Computed values

## 4H-SiC, fluorine in an interstitial position neighboring antisite carbon on the silicon sublattice, on the hexagonal site of Si, net spin 1 μB at charge 0 and 0 μB at charge -1, in a metastable form at charge -1
r2SCAN + one-dimensional multiphonon theory with HSE06 coupling results
remark: one charge is never the lowest (negative U); the pair isn't bound at some charges; from an extrapolated curve; other routes probably dominate; such values missed their lab check badly, and real capture can be far faster
σ_p(T = 300 K) for direct multiphonon capture of a hole at a defect of charge -1: 3.1e-19 cm²

## sapphire (Al₂O₃), tantalum in an interstitial position, net spin 2 μB at charge +1 and 1 μB at charge 0
HISS + one-dimensional multiphonon theory with HSE06 coupling results
remark: from an extrapolated curve; other routes probably dominate; such values missed their lab check badly, and real capture can be far faster
electron capture cross section by direct multiphonon emission at room temperature for the defect in charge state +1: 2.3e-15 cm²